Ti2AlN (No. 194), Si interstitial migration by r²SCAN => Bader charge of Si (in the lowest state) -2.95 e, magnetic moment of Si (in the lowest state) 0.0 μB, relaxation volume (in the lowest state) 8.4 Å³, shortest Si-Al distance (in the lowest state) 2.28 Å, shortest Si-Ti distance (in the lowest state) 2.72 Å
clean (100) surface of silicon with p(2×2) ordering of buckled dimers, Si atom (bonded to F and 3 C) of intact adsorbed SiMe3F, adsorbed at an areal density of 0.85/nm² by r2SCAN on r2SCAN+rVV10 geometries (remark: at best metastable, as a reacted form is lower) => Bader charge of Si (ground state) 2.88 e
clean monoclinic HfO2(-111) surface, Si atom (in SiH3; bonded to 3 H, and to O of the surface) of reacted SiH4 (split into SiH3 (on O) and H (on Hf)), adsorbed at an areal density of 0.76/nm² by r2SCAN on r2SCAN+rVV10 geometries (remark: other products may be lower) => Bader charge of Si (ground state) 2.77 e, Bader charge of Si (with the core hole, counting its charge) 2.17 e, adsorbate's gain of Bader electrons with the core hole (which overstates the charge transfer) 0.32
Ru(0001) surface with a 1/4 ML p(2×2) oxygen adlayer in hcp hollow sites, Si atom (in H4NSi3; bonded to 2 H and N, and to Ru of the surface) of reacted trisilylamine (split into H4NSi3 (on O and Ru) and 5 × H (on Ru)), adsorbed at an areal density of 0.99/nm² by r2SCAN on r2SCAN+rVV10 geometries (remark: other products may be lower) => Bader charge of Si (ground state) 2.27 e, Bader charge of Si (with the core hole, counting its charge) 1.46 e, adsorbate's gain of Bader electrons with the core hole (which overstates the charge transfer) 1.12
GaAs (No. 216), silicon at a substitutional gallium site at the extrinsic stacking fault on the (111) plane, charge state +1 by r2SCAN (VASP) => Bader charge of Si (on the site nearest the fault plane) 1.1 e, shortest Si-As distance (on the site nearest the fault plane) 2.394 Å, displacement of Si off its site (on the site nearest the fault plane) 0.01 Å, Bader charge of Si (far from the fault) 1.1 e, shortest Si-As distance (far from the fault) 2.397 Å, displacement of Si off its site (far from the fault) 0.01 Å
sinoite (Si2N2O), complex of Si-site Al and a vacancy on the O sublattice, charge state -1 by r²SCAN (remark: the vacancy's electrons may be shared out unevenly) => Bader charge of Si (mean over 2 atoms 3.3 Å from the defect's centre) 3.12 e, Bader charge of O (one atom 3.3 Å from the defect's centre) -1.64 e, Bader charge of N (one atom 3.4 Å from the defect's centre) -2.31 e, Bader charge of Si (one atom 3.4 Å from the defect's centre) 3.12 e, Bader charge of Si (one atom 3.5 Å from the defect's centre) 3.12 e, Bader charge of Si (one atom 3.6 Å from the defect's centre) 3.12 e
α-quartz SiO2 (No. 154), O-site C, charge state -2 by r²SCAN => Bader charge of Si (one atom 0.2 Å from the defect's centre) 3.11 e, Bader charge of O (mean over 2 atoms 1.7 Å from the defect's centre) -1.62 e, Bader charge of O (one atom 1.8 Å from the defect's centre) -1.62 e, Bader charge of Si (one atom 2.8 Å from the defect's centre) 3.21 e, Bader charge of Si (mean over 2 atoms 2.9 Å from the defect's centre) 3.10 e, Bader charge of O (one atom 3.2 Å from the defect's centre) -1.63 e
TiN (No. 225), vacancy-mediated migration of Si, replacing titanium, with a titanium-site vacancy as its partner by r²SCAN => Bader charge of Si (at the transition state) 2.57 e, magnetic moment of Si (at the transition state) 0.0 μB, relaxation volume (at the transition state) 3.1 Å³, shortest Si-N distance (at the transition state) 1.76 Å
InP (No. 216), Si substituting for In at the (110) antiphase boundary, translated along the interface relative to the ideal geometry, total charge +1 by r²SCAN => Bader charge of Si (on the site nearest the fault plane) 1.20 e, distance from Si to its nearest atom (on the site nearest the fault plane) 2.294 Å, Bader charge of Si (far from the fault) 1.90 e, distance from Si to its nearest atom (far from the fault) 2.304 Å
(0001)-oriented 4H-SiC with all top-layer Si atoms capped 1:1 by H, surface Si atom (bonded to H and 2 C, and to O of the adsorbate; 0.3 Å above the adsorbate-free surface's top heavy atom) beside adsorbed atomic O, adsorbed at an areal density of 1.02/nm² by r2SCAN on r2SCAN+rVV10 geometries (remark: at best metastable, as a reacted form is lower; a bond of the surface opens) => Bader charge of Si (ground state) 2.86 e, Bader charge of Si (with the core hole, counting its charge) 2.24 e
beta-Si3N4 (P63/m), Nb on Si's site, charge +1, atom: Si with 4 N at 1.72 to 1.75 Å, 3.0 Å from the defect by r²SCAN => Bader charge of Si (ground state) 3.08 e, change in the Bader charge of Si (from the perfect crystal) 0.00 e
clean CoSi2(111) with the surface stacking sequence Si/Co/Si, surface Si atom (bonded to H, 3 Co and 3 Si; 0.1 Å below the adsorbate-free surface's top heavy atom) beside reacted SiH3(NEt2) (split into C4H12NSi (on Co and Si) and H (on Co and Si)), adsorbed at an areal density of 0.91/nm² by r2SCAN on r2SCAN+rVV10 geometries (remark: other products may be lower) => Bader charge of Si (ground state) 0.91 e, Bader charge of Si (with the core hole, counting its charge) -0.22 e
bare Mo(110), Si atom (bonded to 3 Cl and Si; one of 2 alike) of intact adsorbed Si2Cl6, coverage 0.89 per nm² by r2SCAN on r2SCAN+rVV10 geometries (remark: at best metastable, as a reacted form is lower) => Bader charge of Si (ground state) 2.08 e, Bader charge of Si (with the core hole, counting its charge) 0.92 e, adsorbate's gain of Bader electrons with the core hole (which overstates the charge transfer) 1.06
an extra Si atom in amorphous Ta36Si14N50, relaxed from the largest voids, mean over sites by r²SCAN (remark: a learned potential made the glass) => Bader charge of Si (at rest) 1.08 e, Bader volume of Si (at rest) 12.4 Å³, magnetic moment of Si (at rest) 0.0 μB, distance from Si to its nearest atom (at rest) 1.76 Å
W (No. 229), Si_W at the (112) CTB by r²SCAN => Bader charge of Si (on the site nearest the fault plane) -0.40 e, distance from Si to its nearest atom (on the site nearest the fault plane) 2.744 Å, Bader charge of Si (far from the fault) -0.39 e, distance from Si to its nearest atom (far from the fault) 2.745 Å, relaxation volume (far from the fault) -3.3 Å³
bare α-Al2O3(0001), Si atom (in Cl5Si2; bonded to 2 Cl and Si, and to 3 O of the surface) of reacted Si2Cl6 (split into Cl5Si2 (on Al and O) and Cl (on Al)), coverage 0.73 per nm² by r2SCAN on r2SCAN+rVV10 geometries (remark: other products may be lower) => Bader charge of Si (ground state) 2.52 e, Bader charge of Si (with the core hole, counting its charge) 1.97 e, adsorbate's gain of Bader electrons with the core hole (which overstates the charge transfer) 0.49
Ir(111) surface with a 1/4 ML (2×2) oxygen overlayer in fcc hollow sites, Si atom (in Cl3Si; bonded to 3 Cl, and to O of the surface) of reacted Si2Cl6 (split into Cl2Si (on Ir and O), Cl3OSi (with O from the slab, on Ir) and Cl (on Ir)), adsorbed at an areal density of 0.98/nm² by r2SCAN on r2SCAN+rVV10 geometries (remark: other products may be lower) => Bader charge of Si (ground state) 3.00 e, Bader charge of Si (with the core hole, counting its charge) 2.51 e, adsorbate's gain of Bader electrons with the core hole (which overstates the charge transfer) 0.81
ZrN (No. 225), Si interstitial migration by r²SCAN => Bader charge of Si (at the transition state) 0.32 e, magnetic moment of Si (at the transition state) 0.0 μB, relaxation volume (at the transition state) 24.3 Å³, shortest Si-N distance (at the transition state) 1.71 Å
Al3Sc (No. 221), Al-site Si by r²SCAN => Bader charge of Si -1.60 e, magnetic moment of Si 0.0 μB, relaxation volume -3.7 Å³, shortest Si-Sc distance 2.83 Å, shortest Si-Al distance 2.90 Å
bare NiSi(010), in the setting Pnma, whose b is the shortest axis, surface Si atom (bonded to 4 Ni and Si, and to O of the adsorbate; 0.1 Å below the adsorbate-free surface's top heavy atom; one of 2 alike) beside intact adsorbed hexafluoroacetylacetone (enol), coverage 0.89 per nm² by r2SCAN on r2SCAN+rVV10 geometries (remark: the thin slab distorts; the surface is metastable, as it has a lower form) => Bader charge of Si (ground state) 0.83 e, Bader charge of Si (with the core hole, counting its charge) 0.13 e, range of the initial-state Si 2p3/2 shifts over the like atoms (highest less lowest) 0.09 eV
clean (111) surface of rhodium, Si atom (bonded to 2 N and 2 C) of intact adsorbed SiMe2(NMe2)2, adsorbed at an areal density of 1.01/nm² by r2SCAN on r2SCAN+rVV10 geometries => Bader charge of Si (ground state) 2.89 e
RuAl(110) (clean surface), Si atom (bonded to H and 3 Cl) of intact adsorbed SiHCl3, adsorbed at an areal density of 1.00/nm² by r2SCAN on r2SCAN+rVV10 geometries (remark: at best metastable, as a reacted form is lower) => Bader charge of Si (ground state) 2.78 e, Bader charge of Si (with the core hole, counting its charge) 1.83 e, adsorbate's gain of Bader electrons with the core hole (which overstates the charge transfer) 0.76
gaseous trichloro(methyl)silane (SiMeCl3), Si atom (bonded to C and 3 Cl), single molecule in vacuum by r2SCAN on r2SCAN+rVV10 geometries => Bader charge of Si (ground state) 2.86 e, Bader charge of Si (with the core hole, counting its charge) 2.19 e
AlN(10-10) (clean surface), Si atom (in C2H7Si; bonded to H and 2 C, and to N of the surface) of reacted SiHMe3 (split into C2H7Si (on Al and N) and CH3 (on Al)), adsorbed at an areal density of 1.08/nm² by r2SCAN on r2SCAN+rVV10 geometries (remark: other products may be lower) => Bader charge of Si (ground state) 2.80 e, Bader charge of Si (with the core hole, counting its charge) 2.01 e, adsorbate's gain of Bader electrons with the core hole (which overstates the charge transfer) 0.43
wurtzite ZnO, complex of Zn-site Si and a vacancy on the Zn sublattice, charge 0, atom: Si with 4 O at 1.62 to 1.68 Å, part of the defect by r²SCAN => Bader charge of Si (ground state) 3.19 e